First-principles data

When SrGe2O5 in P-1, #2 is calculated with r²SCAN shifted to the HSE06 gap, the refractive index extrapolated to infinite wavelength is 1.84, the high-frequency dielectric constant is 3.37, the 589 nm refractive index is 1.86, the static electronic birefringence is 0.037, the birefringence at a wavelength of 589 nm is 0.038 and the Abbe number Vd is 47.

We ran r²SCAN+rVV10 shifted to the HSE06 gap on C12H10Cl2Cu2N2 in P2_1/c, #14 and found that its refractive index extrapolated to infinite wavelength is 2.15, its high-frequency dielectric constant is 4.63, its 589 nm refractive index is 2.56, its static electronic birefringence is 0.912, its birefringence at a wavelength of 589 nm is 1.769 and its direct absorption edge (α = 1 μm⁻¹) is 1.87 eV.

When InTeSe in P2_1/c, #14 is calculated with r²SCAN+rVV10 shifted to the HSE06 gap, the refractive index extrapolated to infinite wavelength is 3.58, the high-frequency dielectric constant is 12.8, the 589 nm refractive index is 4.66, the static electronic birefringence is 1.155, the birefringence at a wavelength of 589 nm is 2.166 and the direct absorption edge (α = 1 μm⁻¹) is 1.53 eV.

When K2FeNp3O12 in C2/m is calculated with r²SCAN shifted to the HSE06 gap, the refractive index extrapolated to infinite wavelength is 2.06, the high-frequency dielectric constant is 4.23, the 589 nm refractive index is 2.14, the static electronic birefringence is 0.040, the birefringence at a wavelength of 589 nm is 0.032 and the direct absorption edge (α = 1 μm⁻¹) is 2.74 eV.

We ran r²SCAN+rVV10 shifted to the HSE06 gap on Tl2InSbCl6 in R3 and found that its refractive index extrapolated to infinite wavelength is 2.20, its high-frequency dielectric constant is 4.83, its 589 nm refractive index is 2.36, its static electronic birefringence is 0.006, its birefringence at a wavelength of 589 nm is 0.010 and its Abbe number Vd is 7.8.

When ilmenite-type lithium metaarsenate in R-3, #148 is calculated with r²SCAN shifted to the HSE06 gap, the refractive index extrapolated to infinite wavelength is 1.81, the high-frequency dielectric constant is 3.28, the 589 nm refractive index is 1.83, the static electronic birefringence is 0.069, the birefringence at a wavelength of 589 nm is 0.073 and the Abbe number Vd is 58.

We ran r²SCAN shifted to the HSE06 gap + spin-orbit coupling on Cs5AtBr4 in Immm and found that its refractive index extrapolated to infinite wavelength is 1.67, its high-frequency dielectric constant is 2.77, its 589 nm refractive index is 1.70, its static electronic birefringence is 0.003, its birefringence at a wavelength of 589 nm is 0.003 and its Abbe number Vd is 27.

When NaClF6 in C2/m, #12 is calculated with r²SCAN shifted to the HSE06 gap, the refractive index extrapolated to infinite wavelength is 1.73, the high-frequency dielectric constant is 2.99, the 589 nm refractive index is 1.79, the static electronic birefringence is 0.018, the birefringence at a wavelength of 589 nm is 0.021 and the Abbe number Vd is 16.

We ran r²SCAN shifted to the HSE06 gap on argyrodite Ag9GaSe6 in P2_13, #198 and found that its refractive index extrapolated to infinite wavelength is 3.16, its high-frequency dielectric constant is 10.0, its 589 nm refractive index is 3.29, its direct absorption edge (α = 1 μm⁻¹) is 0.70 eV, its theoretical E_onset − Eg is 0.04 eV and its direct absorption edge (α = 10 μm⁻¹) is 2.22 eV.

We ran r²SCAN+U shifted to the HSE06 gap on K3Mg2CoF9 in P-3m1, #164 and found that its refractive index extrapolated to infinite wavelength is 1.44, its high-frequency dielectric constant is 2.07, its 589 nm refractive index is 1.45, its static electronic birefringence is 0.001, its birefringence at a wavelength of 589 nm is 0.001 and its Abbe number Vd is 110.

We ran r²SCAN shifted to the HSE06 gap on ordered Mg0.5Zn0.5S in Cm, #8 and found that its refractive index extrapolated to infinite wavelength is 2.12, its high-frequency dielectric constant is 4.50, its 589 nm refractive index is 2.19, its static electronic birefringence is 0.012, its birefringence at a wavelength of 589 nm is 0.015 and its Abbe number Vd is 22.

When Ge(BF4)2 in C2, #5 is calculated with r²SCAN+rVV10 shifted to the HSE06 gap, the refractive index extrapolated to infinite wavelength is 1.50, the high-frequency dielectric constant is 2.24, the 589 nm refractive index is 1.51, the static electronic birefringence is 0.036, the birefringence at a wavelength of 589 nm is 0.039 and the Abbe number Vd is 59.

When C18H16CdN14O2 in P-1, #2 is calculated with r²SCAN+rVV10 shifted to the HSE06 gap, the refractive index extrapolated to infinite wavelength is 1.85, the high-frequency dielectric constant is 3.42, the 589 nm refractive index is 1.91, the static electronic birefringence is 0.544, the birefringence at a wavelength of 589 nm is 0.641 and the Abbe number Vd is 17.

When Li2CuPdF6 in P1 is calculated with r²SCAN shifted to the HSE06 gap, the refractive index extrapolated to infinite wavelength is 1.62, the high-frequency dielectric constant is 2.61, the 589 nm refractive index is 1.65, the static electronic birefringence is 0.050, the birefringence at a wavelength of 589 nm is 0.058 and the Abbe number Vd is 24.

When Co2ScSnO6 in R3 is calculated with r²SCAN+U shifted to the HSE06 gap, the refractive index extrapolated to infinite wavelength is 2.14, the high-frequency dielectric constant is 4.59, the 589 nm refractive index is 2.22, the static electronic birefringence is 0.036, the birefringence at a wavelength of 589 nm is 0.036 and the Abbe number Vd is 20.

When ordered W0.25Mo0.75Se2 in P-6m2, #187 is calculated with r²SCAN shifted to the HSE06 gap + spin-orbit coupling, the refractive index extrapolated to infinite wavelength is 3.56, the high-frequency dielectric constant is 12.7, the 589 nm refractive index is 4.35, the static electronic birefringence is 0.744, the birefringence at a wavelength of 589 nm is 1.389 and the direct absorption edge (α = 1 μm⁻¹) is 1.70 eV.

We ran r²SCAN shifted to the HSE06 gap on Sr2N2Br in C2/c, #15 and found that its refractive index extrapolated to infinite wavelength is 2.72, its high-frequency dielectric constant is 7.40, its static electronic birefringence is 1.269, its birefringence at a wavelength of 589 nm is 0.336, its direct absorption edge (α = 1 μm⁻¹) is 1.18 eV and its theoretical E_onset − Eg is 0.18 eV.

We ran r²SCAN+rVV10 shifted to the HSE06 gap on Cs2Er2NpSe6 in C2/m, #12 and found that its refractive index extrapolated to infinite wavelength is 2.22, its high-frequency dielectric constant is 4.93, its 589 nm refractive index is 2.36, its static electronic birefringence is 0.154, its birefringence at a wavelength of 589 nm is 0.224 and its direct absorption edge (α = 1 μm⁻¹) is 2.74 eV.

When K2CeNpTe4 in P2/m, #10 is calculated with r²SCAN+rVV10 shifted to the HSE06 gap, the refractive index extrapolated to infinite wavelength is 2.41, the high-frequency dielectric constant is 5.82, the 589 nm refractive index is 2.69, the static electronic birefringence is 0.212, the birefringence at a wavelength of 589 nm is 0.402 and the direct absorption edge (α = 1 μm⁻¹) is 2.29 eV.

When NaPd2S3 in P-3m1, #164 is calculated with r²SCAN shifted to the HSE06 gap, the refractive index extrapolated to infinite wavelength is 3.21, the high-frequency dielectric constant is 10.3, the 589 nm refractive index is 3.12, the static electronic birefringence is 0.815, the birefringence at a wavelength of 589 nm is 0.219 and the direct absorption edge (α = 1 μm⁻¹) is 1.55 eV.

When BiAlGeO5 in Pbam, #55 is calculated with r²SCAN shifted to the HSE06 gap, the refractive index extrapolated to infinite wavelength is 2.10, the high-frequency dielectric constant is 4.41, the 589 nm refractive index is 2.15, the static electronic birefringence is 0.052, the birefringence at a wavelength of 589 nm is 0.060 and the Abbe number Vd is 28.

We ran r²SCAN+rVV10 shifted to the HSE06 gap on Cs2CePm2Se6 in C2/m, #12 and found that its refractive index extrapolated to infinite wavelength is 2.28, its high-frequency dielectric constant is 5.21, its 589 nm refractive index is 2.57, its static electronic birefringence is 0.212, its birefringence at a wavelength of 589 nm is 0.428 and its direct absorption edge (α = 1 μm⁻¹) is 2.31 eV.

When RuBrCl5 in C2/c, #15 is calculated with r²SCAN+rVV10 shifted to the HSE06 gap, the refractive index extrapolated to infinite wavelength is 2.45, the high-frequency dielectric constant is 5.98, the 589 nm refractive index is 3.14, the static electronic birefringence is 0.460, the birefringence at a wavelength of 589 nm is 1.122 and the direct absorption edge (α = 1 μm⁻¹) is 1.93 eV.

When MgMnGeO4 in Imma, #74 is calculated with r²SCAN+U shifted to the HSE06 gap, the refractive index extrapolated to infinite wavelength is 1.85, the high-frequency dielectric constant is 3.43, the 589 nm refractive index is 1.89, the static electronic birefringence is 0.022, the birefringence at a wavelength of 589 nm is 0.026 and the direct absorption edge (α = 1 μm⁻¹) is 3.62 eV.